zinc-blende InP (F-43m), interstitial Ti / HSE06 hybrid DFT / distance from the Ti atom to its nearest neighbour, P (charge +4) 2.41 Å / distance from the Ti atom to its nearest neighbour, P (charge +2) 2.47 Å / distance from the Ti atom to its nearest neighbour, In (charge +1) 2.76 Å